Relaxed structures from a DFT study of these cases:
- an O vacancy with 2 N in place of 2 O beside it near the interface of amorphous ZrO2 on amorphous Al2O3
- an O vacancy near the interface of amorphous ZrO2 on amorphous Al2O3

They can include metastable forms and reference structures, such as a clean host or a free molecule. Learned potentials proposed many of the starting structures, and made any amorphous part.

A periodic cell (Al52N2O155Zr40, charge +4), relaxed in r2SCAN:
249
Lattice="11 0 0 0 11 0 0 0 23.5601" pbc="T T T"
O 6.525 2.686 0.002
O 0.621 4.528 0.116
Zr 10.929 6.576 0.111
Al 3.182 7.136 0.107
O 7.056 7.572 0.057
Zr 4.548 2.252 0.435
Zr 1.071 9.476 0.367
O 9.54 3.162 0.528
O 2.275 0.164 0.591
O 3.599 5.407 0.584
Zr 8.112 1.813 0.831
O 10.068 8.313 1.027
Zr 8.071 9.025 1.073
Zr 4.475 9.96 1.08
O 1.6 7.543 1.311
O 7.357 5.287 1.421
O 4.336 7.744 1.424
O 8.582 10.968 1.478
O 0.778 1.927 1.641
Zr 5.242 5.746 1.85
O 6.3 9.827 1.825
O 4.331 1.064 2.019
O 4.957 3.674 2.019
Zr 10.99 3.798 2.098
O 10.157 5.888 2.073
O 0.728 9.808 2.395
Zr 2.047 0.586 2.736
O 6.977 1.637 2.655
O 3.307 9.847 2.738
O 1.625 4.318 3.005
Zr 10.607 8.057 3.02
O 8.52 8.942 3.141
Zr 8.278 5.379 3.218
Zr 2.923 7.913 3.26
O 3.913 6.134 3.399
O 6.641 6.713 3.393
O 9.465 3.62 3.495
Zr 7.407 10.772 3.496
Zr 5.172 2.37 3.578
O 1.183 7.03 3.975
O 3.261 1.615 4.086
O 9.073 0.744 4.203
O 6.95 3.973 4.183
O 9.365 6.911 4.375
O 0.968 0.712 4.466
Zr 2.665 4.918 4.543
O 6.043 9.512 4.488
O 4.407 3.864 4.759
Zr 8.36 2.546 4.937
Zr 7.469 7.9 4.873
O 10.877 8.95 4.962
O 6.487 1.445 5.162
O 3.37 8.344 5.198
Zr 10.383 10.818 5.504
O 1.763 3.331 5.572
O 8.431 9.695 5.661
O 7.479 5.998 5.83
Zr 2.361 1.371 5.921
Zr 0.021 7.096 5.929
Zr 5.816 4.728 6.039
Zr 4.782 9.367 6.121
O 4.203 0.337 6.155
O 1.674 5.834 6.157
O 10.05 1.937 6.289
O 10.207 5.177 6.27
O 4.259 5.959 6.47
O 7.734 3.433 6.681
O 6.534 8.284 6.704
O 1.329 10.826 6.749
Zr 0.729 4.075 7.116
Zr 5.771 1.368 7.262
O 4.907 3.223 7.28
Zr 8.473 5.232 7.489
O 1.13 8.011 7.46
O 9.46 7.34 7.628
Zr 7.826 9.639 7.593
O 9.938 10.393 7.616
O 7.802 0.746 7.653
Zr 2.935 6.828 7.688
O 1.567 2.317 7.87
O 5.825 10.338 7.913
O 6.474 5.169 8.111
O 3.851 8.662 8.107
Zr 9.537 1.568 8.215
O 9.975 3.684 8.37
Zr 0.817 9.838 8.369
O 1.579 5.335 8.54
O 3.909 0.986 8.609
O 6.184 2.131 9.23
Zr 5.224 4.054 9.202
O 4.098 5.922 9.393
Zr 4.326 10.197 9.449
O 0.009 0.71 9.498
Zr 2.334 1.776 9.646
O 8.719 5.629 9.56
Zr 9.708 7.438 9.649
O 8.312 8.95 9.568
O 2.225 10.431 9.761
O 3.284 3.573 10.003
O 0.117 8.795 10.092
O 9.001 2.145 10.231
O 2.29 7.364 10.258
Zr 9.77 4.103 10.409
Zr 2.075 5.288 10.471
O 0.806 3.547 10.556
O 6.111 10.496 10.61
O 10.909 5.985 10.918
Zr 4.387 7.195 10.971
Zr 6.13 1.464 11.066
O 6.054 3.878 11.072
O 6.279 7.702 11.204
O 4.13 1.234 11.265
O 3.801 9.109 11.258
Zr 10.289 0.825 11.386
Zr 7.535 9.18 11.445
Zr 1.688 9.003 11.502
O 1.563 1.373 11.595
O 8.224 0.285 12.12
O 8.691 4.238 12.149
O 3.43 5.96 12.213
N 9.229 7.712 12.169
Al 1.146 3.021 12.266
O 0.02 10.201 12.34
Al 6.995 3.983 12.515
O 10.51 2.448 12.632
Al 3.023 1.139 12.725
Al 10.936 6.369 12.72
O 1.332 7.483 12.936
O 6.612 2.264 13.006
O 0.78 4.666 13.001
N 8.299 7.767 12.964
O 2.276 10.472 13.319
O 2.454 2.815 13.453
Al 9.823 3.964 13.622
Al 8.204 1.145 13.749
O 4.401 0.658 13.822
Al 2.982 6.688 13.84
O 6.768 4.989 13.909
O 9.717 5.773 13.925
O 3.766 8.315 14.143
Al 0.516 10.604 14.062
O 9.694 0.34 14.396
Al 5.635 1.7 14.44
O 8.81 2.703 14.419
Al 8.015 6.19 14.412
Al 3.713 10.078 14.463
Al 1.68 4.033 14.747
O 4.53 6.085 14.717
O 6.986 0.705 14.954
O 0.869 1.133 15.078
O 2.066 5.786 15.141
Al 10.283 2.006 15.256
O 10.881 3.774 15.25
Al 5.569 4.841 15.288
O 6.889 7.325 15.269
Al 5.063 7.734 15.346
O 0.047 9.454 15.314
O 5.257 3.075 15.451
O 5.268 9.607 15.684
O 2.979 10.741 15.927
O 8.368 5.246 15.987
O 8.145 9.576 16.03
O 2.386 3.134 16.129
Al 9.675 10.512 16.09
Al 2.204 1.308 16.223
Al 6.671 10.632 16.337
Al 10.108 5.289 16.516
O 9.772 7.251 16.468
Al 8.09 7.884 16.492
O 9.689 1.253 16.731
Al 0.058 8.44 16.751
Al 2.229 6.232 16.929
O 5.254 0.79 16.954
O 4.299 7.541 16.957
O 5.879 5.003 17.071
Al 5.478 2.512 17.204
Al 4.189 10.307 17.219
O 0.63 5.538 17.364
O 1.617 7.889 17.352
O 7.213 2.868 17.452
Al 7.643 4.657 17.497
O 10.337 9.836 17.665
Al 8.421 1.657 17.831
O 7.579 0.119 17.919
O 2.528 1.51 17.924
Al 2.559 3.362 17.934
O 7.234 7.447 17.935
O 3.162 5.17 17.994
O 9.547 4.405 18.057
Al 5.479 7.787 18.212
O 5.502 9.559 18.362
O 2.886 10.087 18.435
O 4.41 3.163 18.477
Al 4.875 5.003 18.607
Al 2.061 8.646 18.896
O 1.132 3.57 19.024
Al 0.108 5.061 19.104
O 7.554 5.15 19.218
Al 6.91 10.203 19.281
Al 10.621 10.455 19.318
O 8.98 2.15 19.378
O 5.174 6.601 19.443
Al 2.585 0.53 19.5
Al 7.914 6.975 19.598
O 0.765 0.709 19.712
O 9.647 6.863 19.66
O 0.552 9.018 19.748
Al 8.752 3.923 19.805
O 1.075 6.287 20.054
O 7.541 8.784 20.064
O 2.958 7.979 20.216
O 2.654 2.065 20.448
Al 0.883 2.405 20.358
O 5.269 4.402 20.421
O 6.617 0.52 20.458
O 9.334 10.847 20.452
Al 10.93 7.579 20.559
Al 3.885 3.247 20.655
O 10.269 4.236 20.68
Al 8.182 1.397 20.798
O 3.659 10.672 20.811
Al 2.587 6.35 21.006
O 7.811 3.186 21.178
Al 5.527 6.035 21.207
O 2.891 4.571 21.348
O 7.191 6.751 21.294
Al 5.179 0.291 21.537
Al 3.865 8.905 21.451
O 4.949 2.265 21.692
Al 7.117 8.497 21.827
O 5.554 9.36 21.814
Al 6.291 3.475 21.928
O 4.2 6.969 21.979
O 0.356 2.437 22.084
Al 9.533 10.671 22.204
O 10.996 8.095 22.261
O 8.531 1.086 22.51
Al 10.236 3.869 22.521
O 8.409 9.422 22.633
O 6.093 5.064 22.696
O 1.835 6.373 22.651
O 9.313 5.542 22.861
O 0.064 10.966 22.989
Al 2.378 4.556 23.112
O 3.012 8.932 23.091
Al 7.587 5.903 23.237
O 5.049 0.365 23.292
O 2.67 2.785 23.432
Al 1.197 1.528 23.453

A periodic cell (Al52N2O155Zr40, charge +5, net moment 1 μB), relaxed in r2SCAN:
249
Lattice="11 0 0 0 11 0 0 0 23.5601" pbc="T T T"
O 6.519 2.668 0.015
O 0.61 4.511 0.122
Zr 10.915 6.559 0.105
Al 3.171 7.124 0.105
O 7.038 7.552 0.059
Zr 4.539 2.235 0.434
Zr 1.063 9.457 0.359
O 9.531 3.143 0.529
O 2.267 0.147 0.601
O 3.587 5.399 0.59
Zr 8.105 1.792 0.834
O 10.062 8.304 1.02
Zr 8.056 9.003 1.063
Zr 4.463 9.95 1.082
O 1.59 7.528 1.314
O 7.338 5.266 1.418
O 4.314 7.741 1.426
O 8.566 10.948 1.483
O 0.763 1.912 1.645
O 6.291 9.815 1.812
Zr 5.223 5.744 1.852
O 4.332 1.056 2.026
O 4.938 3.669 2.013
Zr 10.965 3.781 2.094
O 10.133 5.878 2.07
O 0.736 9.774 2.406
Zr 2.032 0.574 2.735
O 6.976 1.634 2.672
O 3.31 9.848 2.756
O 1.601 4.314 3
Zr 10.589 8.038 3.005
O 8.506 8.917 3.133
Zr 8.247 5.362 3.208
Zr 2.885 7.918 3.241
O 3.884 6.145 3.406
O 6.614 6.714 3.363
O 9.43 3.611 3.489
Zr 7.392 10.754 3.481
Zr 5.151 2.385 3.572
O 1.154 6.993 3.968
O 3.229 1.636 4.076
O 9.065 0.731 4.18
O 6.891 3.941 4.161
O 9.342 6.893 4.366
O 0.945 0.715 4.467
Zr 2.595 4.965 4.532
O 6.004 9.496 4.45
O 4.35 3.891 4.753
Zr 8.323 2.521 4.907
Zr 7.436 7.881 4.851
O 10.857 8.941 4.966
O 6.461 1.427 5.171
O 3.305 8.332 5.203
Zr 10.358 10.819 5.497
O 1.724 3.375 5.578
O 8.378 9.72 5.631
O 7.425 5.952 5.754
Zr 2.337 1.396 5.897
Zr 10.932 7.104 5.913
Zr 5.776 4.694 6.019
Zr 4.738 9.384 6.063
O 4.17 0.362 6.154
O 1.652 5.918 6.21
O 10.007 1.896 6.282
O 10.211 5.162 6.26
O 4.248 5.955 6.566
O 7.7 3.413 6.658
O 6.47 8.261 6.659
O 1.357 10.799 6.736
Zr 0.74 4.104 7.15
Zr 5.77 1.358 7.257
O 4.9 3.225 7.288
Zr 8.443 5.245 7.416
O 9.242 7.386 7.364
Zr 7.814 9.575 7.55
O 9.932 10.379 7.611
O 7.77 0.693 7.691
Zr 2.932 6.833 7.722
O 0.737 7.919 7.775
O 1.605 2.336 7.866
O 5.786 10.293 7.872
O 3.67 8.739 8.036
O 6.492 5.182 8.12
Zr 9.493 1.567 8.207
O 9.978 3.67 8.344
Zr 0.831 9.943 8.405
O 3.947 1.014 8.631
O 1.592 5.359 8.586
O 6.214 2.175 9.21
Zr 5.236 4.083 9.193
Zr 10.025 7.47 9.304
O 8.889 5.746 9.421
Zr 4.301 10.194 9.401
O 0.02 0.745 9.466
O 4.156 6.005 9.456
O 8.418 8.833 9.519
Zr 2.379 1.83 9.65
O 2.245 10.496 9.812
O 3.297 3.629 10.012
O 9.028 2.19 10.221
O 0.115 8.927 10.182
O 2.309 7.401 10.314
Zr 9.779 4.174 10.361
Zr 2.098 5.345 10.519
O 6.149 10.506 10.512
O 0.799 3.619 10.576
O 10.916 6.088 10.925
Zr 6.143 1.497 11.037
O 6.053 3.869 11.078
Zr 4.446 7.22 11.079
O 3.863 9.133 11.229
O 4.164 1.276 11.279
Zr 7.553 9.268 11.293
Zr 10.312 0.871 11.37
O 6.35 7.759 11.492
Zr 1.707 9.057 11.532
O 1.598 1.436 11.583
O 8.243 0.32 12.063
O 8.682 4.224 12.099
O 3.429 5.963 12.245
Al 1.148 3.061 12.269
N 9.406 8.002 12.364
O 0.061 10.285 12.355
Al 7.001 3.945 12.518
Al 3.039 1.176 12.728
O 10.536 2.451 12.653
Al 10.956 6.405 12.731
O 6.618 2.233 12.998
O 0.707 4.7 13.016
O 1.351 7.504 12.98
N 8.752 8.564 13.137
O 2.303 10.489 13.305
O 2.45 2.874 13.462
Al 9.838 3.982 13.573
Al 8.211 1.142 13.733
O 4.403 0.673 13.824
O 9.579 5.835 13.806
Al 2.969 6.704 13.866
O 6.716 4.863 13.965
O 3.803 8.314 14.096
Al 0.532 10.638 14.074
O 9.7 0.357 14.398
Al 5.651 1.683 14.448
O 8.813 2.724 14.383
Al 3.744 10.08 14.447
Al 7.966 5.955 14.549
O 4.537 6.082 14.714
Al 1.674 4.03 14.784
O 7.009 0.706 14.961
O 0.881 1.16 15.076
Al 10.276 2.024 15.244
O 2.067 5.779 15.159
O 6.996 7.305 15.156
O 10.861 3.818 15.255
Al 5.471 4.772 15.318
Al 5.109 7.732 15.301
O 0.067 9.47 15.312
O 5.209 3.019 15.486
O 5.306 9.594 15.633
O 2.992 10.719 15.916
O 8.413 5.138 16.04
O 8.166 9.575 16.036
Al 9.688 10.521 16.092
Al 2.216 1.29 16.232
O 2.374 3.127 16.153
Al 6.69 10.618 16.34
O 9.814 7.208 16.445
Al 8.145 7.879 16.445
Al 10.137 5.237 16.589
O 9.7 1.269 16.726
Al 0.076 8.434 16.736
O 4.356 7.556 16.917
O 5.262 0.741 16.96
Al 2.221 6.207 16.951
O 5.881 4.992 17.065
Al 5.47 2.452 17.234
Al 4.202 10.252 17.206
O 1.631 7.869 17.344
O 0.652 5.499 17.413
O 7.2 2.836 17.474
Al 7.625 4.612 17.532
O 10.35 9.825 17.657
Al 8.437 1.647 17.845
O 7.602 0.109 17.921
O 2.54 1.489 17.93
O 7.275 7.408 17.878
Al 2.563 3.342 17.956
O 3.179 5.16 18.001
O 9.562 4.373 18.108
Al 5.526 7.766 18.185
O 5.537 9.535 18.328
O 2.901 10.057 18.426
O 4.411 3.144 18.482
Al 4.885 4.986 18.619
Al 2.068 8.624 18.896
O 1.146 3.543 19.059
Al 0.117 5.028 19.155
O 7.548 5.124 19.232
Al 6.922 10.19 19.273
Al 10.626 10.431 19.319
O 8.99 2.133 19.396
O 5.212 6.596 19.428
Al 2.601 0.499 19.498
Al 7.915 6.954 19.587
O 0.779 0.675 19.716
O 9.646 6.847 19.662
O 0.557 8.993 19.741
Al 8.757 3.905 19.829
O 7.526 8.751 20.043
O 1.074 6.27 20.072
O 2.966 7.949 20.209
Al 0.903 2.359 20.373
O 5.253 4.396 20.417
O 6.617 0.498 20.455
O 2.67 2.029 20.457
O 9.334 10.819 20.45
Al 10.928 7.564 20.561
Al 3.881 3.231 20.671
O 10.263 4.237 20.707
Al 8.179 1.375 20.805
O 3.667 10.642 20.802
Al 2.586 6.33 21.016
O 7.808 3.164 21.19
Al 5.53 6.022 21.204
O 7.199 6.73 21.297
O 2.882 4.549 21.361
Al 3.868 8.88 21.446
Al 5.18 0.266 21.535
O 4.954 2.25 21.697
Al 7.113 8.476 21.816
O 5.555 9.34 21.814
Al 6.292 3.455 21.941
O 4.198 6.95 21.978
O 0.353 2.415 22.087
Al 9.529 10.645 22.203
O 10.997 8.087 22.261
O 8.525 1.058 22.514
Al 10.233 3.851 22.528
O 8.405 9.394 22.624
O 6.085 5.046 22.692
O 1.826 6.357 22.656
O 9.303 5.527 22.87
O 0.056 10.95 22.995
Al 2.368 4.54 23.122
O 3.001 8.917 23.084
Al 7.575 5.888 23.233
O 5.031 0.348 23.289
O 2.659 2.769 23.44
Al 1.189 1.511 23.459

A periodic cell (Al52N2O155Zr40, charge +6), relaxed in r2SCAN:
249
Lattice="11 0 0 0 11 0 0 0 23.5601" pbc="T T T"
O 6.482 2.639 0.022
O 7.014 7.522 0.045
O 0.575 4.481 0.1
Zr 10.885 6.529 0.094
Al 3.165 7.1 0.097
Zr 1.046 9.429 0.326
Zr 4.507 2.182 0.433
O 9.495 3.123 0.503
O 2.25 0.118 0.605
O 3.575 5.373 0.593
Zr 8.078 1.762 0.814
O 10.043 8.283 0.99
Zr 8.03 8.967 1.03
Zr 4.434 9.929 1.107
O 1.589 7.517 1.324
O 7.306 5.242 1.426
O 4.284 7.718 1.439
O 8.549 10.921 1.474
O 0.705 1.869 1.629
O 6.277 9.789 1.776
Zr 5.206 5.703 1.852
O 4.33 0.996 2.038
O 4.906 3.627 2.02
Zr 10.905 3.744 2.054
O 10.097 5.849 2.055
O 0.703 9.768 2.369
Zr 1.982 0.546 2.727
O 6.966 1.608 2.659
O 3.29 9.808 2.833
O 1.591 4.266 2.888
Zr 10.562 8.053 2.974
O 8.484 8.884 3.108
Zr 8.229 5.345 3.226
Zr 2.841 7.865 3.204
O 3.857 6.121 3.415
O 6.576 6.688 3.366
Zr 7.413 10.739 3.432
O 9.419 3.597 3.496
Zr 5.131 2.341 3.573
O 1.111 7.015 3.918
O 3.141 1.699 4.02
O 6.879 3.898 4.143
O 9.073 0.7 4.169
Zr 2.565 4.846 4.431
O 9.349 6.894 4.36
O 5.992 9.5 4.385
O 0.927 0.665 4.48
O 4.34 3.855 4.745
Zr 7.416 7.862 4.831
Zr 8.337 2.48 4.902
O 10.843 8.953 4.938
O 6.471 1.426 5.178
O 3.262 8.213 5.347
Zr 10.345 10.801 5.535
O 1.643 3.388 5.599
O 8.362 9.709 5.634
O 7.51 5.9 5.672
Zr 2.304 1.427 5.88
Zr 10.891 7.123 5.878
Zr 5.825 4.664 5.964
O 1.64 5.923 6.047
Zr 4.748 9.482 5.975
O 4.14 0.441 6.101
O 9.981 1.837 6.285
O 10.282 5.189 6.348
O 4.336 5.93 6.555
O 6.434 8.245 6.598
O 7.744 3.397 6.66
O 1.327 10.862 6.8
Zr 2.943 7.045 7.224
Zr 5.824 1.414 7.27
O 4.951 3.278 7.267
Zr 0.88 4.198 7.259
Zr 8.489 5.218 7.392
O 9.175 7.437 7.39
Zr 7.815 9.549 7.535
O 7.793 0.674 7.698
O 0.715 7.971 7.716
O 5.782 10.289 7.701
O 9.934 10.309 7.668
O 1.724 2.394 7.897
O 3.608 8.856 7.917
O 6.546 5.289 8.028
Zr 9.524 1.547 8.216
O 10.126 3.645 8.381
O 1.881 5.598 8.505
Zr 0.907 9.928 8.452
O 4.071 1.001 8.65
O 6.331 2.349 9.13
Zr 5.354 4.212 9.169
Zr 9.928 7.51 9.335
Zr 4.401 10.121 9.314
O 8.952 5.704 9.393
O 0.036 0.704 9.485
Zr 2.567 1.877 9.656
O 8.28 8.761 9.693
O 3.427 3.688 9.905
O 4.476 6.033 9.911
O 2.389 10.368 9.956
O 6.362 10.803 10.124
O 9.032 2.215 10.211
O 0.13 8.899 10.216
Zr 9.877 4.205 10.396
Zr 2.422 5.484 10.447
O 0.962 3.876 10.589
O 2.656 7.617 10.702
Zr 6.235 1.631 10.957
O 10.81 6.264 11.024
O 4.986 9.07 11.022
O 6.128 3.892 11.074
Zr 10.249 0.876 11.348
O 4.248 1.356 11.286
Zr 7.126 9.316 11.251
O 1.667 1.52 11.513
Zr 4.742 7.126 11.553
Zr 1.621 9.06 11.625
O 6.693 7.456 11.911
O 8.157 0.31 12.059
O 8.711 4.255 12.095
Al 1.197 3.137 12.217
O 3.345 5.804 12.39
O 0.023 10.329 12.389
O 10.558 2.504 12.509
Al 7.037 3.974 12.531
Al 3.069 1.239 12.689
Al 0.015 6.357 12.812
O 6.641 2.263 12.997
O 0.642 4.672 13.103
O 1.328 7.512 13.132
N 9.556 8.346 13.132
N 8.582 8.842 13.19
O 2.335 10.483 13.217
O 2.443 2.888 13.459
Al 9.86 3.999 13.56
Al 8.186 1.161 13.724
O 4.386 0.716 13.816
O 9.554 5.875 13.805
O 3.916 8.294 13.828
Al 2.91 6.677 13.913
O 6.662 4.881 13.965
Al 0.519 10.671 14.089
O 8.852 2.728 14.334
O 9.681 0.373 14.399
Al 5.648 1.72 14.425
Al 3.794 10.086 14.368
Al 7.937 5.955 14.531
Al 1.656 3.988 14.797
O 4.512 6.138 14.78
O 7.006 0.758 14.976
O 0.887 1.165 15.062
O 7.01 7.329 15.135
O 2.034 5.736 15.201
Al 5.165 7.78 15.227
Al 10.269 2.03 15.264
O 10.839 3.809 15.303
Al 5.431 4.781 15.335
O 0.045 9.486 15.307
O 5.348 9.622 15.438
O 5.182 3.025 15.491
O 2.97 10.612 15.854
O 8.366 5.126 16.023
O 8.147 9.574 16.008
Al 9.659 10.535 16.106
Al 2.249 1.226 16.209
O 2.371 3.082 16.15
Al 6.659 10.63 16.319
O 9.8 7.202 16.419
Al 8.145 7.878 16.447
Al 10.08 5.182 16.588
O 9.69 1.276 16.734
Al 0.055 8.428 16.722
O 5.192 0.669 16.919
O 4.368 7.84 16.858
Al 2.096 6.137 16.976
O 5.843 5.047 17.063
Al 4.177 10.045 17.142
Al 5.416 2.374 17.222
O 1.6 7.826 17.333
O 7.136 2.827 17.464
Al 7.573 4.604 17.526
O 0.561 5.463 17.452
O 10.318 9.809 17.648
Al 8.407 1.668 17.832
O 7.591 0.121 17.891
O 2.517 1.437 17.909
O 7.277 7.375 17.864
Al 2.535 3.291 17.953
O 3.14 5.156 17.985
O 9.482 4.318 18.093
Al 5.541 7.762 18.163
O 5.588 9.531 18.284
O 4.378 3.128 18.444
O 2.894 9.995 18.402
Al 4.843 4.964 18.607
Al 2.04 8.581 18.892
O 1.109 3.508 19.055
Al 0.06 4.993 19.181
O 7.497 5.106 19.233
Al 6.942 10.186 19.251
Al 10.605 10.403 19.31
O 8.95 2.115 19.395
O 5.167 6.593 19.389
Al 2.605 0.449 19.465
O 9.635 6.785 19.647
Al 7.905 6.925 19.574
O 0.779 0.623 19.708
O 0.519 8.95 19.715
Al 8.7 3.882 19.823
O 7.539 8.734 20.015
O 1.048 6.225 20.083
O 2.922 7.917 20.221
O 6.596 0.476 20.444
O 2.666 1.994 20.421
Al 0.9 2.304 20.356
O 5.198 4.384 20.399
O 9.311 10.802 20.433
Al 10.905 7.526 20.55
Al 3.847 3.21 20.686
O 10.205 4.221 20.698
Al 8.149 1.356 20.798
O 3.646 10.606 20.785
Al 2.556 6.297 21.025
O 7.77 3.138 21.193
Al 5.508 6.004 21.18
O 7.169 6.717 21.271
O 2.843 4.514 21.378
Al 3.848 8.849 21.436
Al 5.159 0.224 21.52
O 4.924 2.229 21.705
Al 7.098 8.457 21.781
O 5.541 9.31 21.776
Al 6.26 3.428 21.951
O 4.177 6.919 21.971
O 0.334 2.389 22.064
O 10.984 8.06 22.247
Al 9.512 10.622 22.183
O 8.502 1.028 22.505
Al 10.207 3.824 22.5
O 8.388 9.368 22.603
O 6.067 5.026 22.675
O 1.807 6.334 22.672
O 9.277 5.511 22.862
O 0.043 10.927 22.97
Al 2.342 4.511 23.136
O 2.994 8.894 23.083
Al 7.551 5.858 23.236
O 4.989 0.301 23.278
Al 1.16 1.481 23.447
O 2.63 2.736 23.452
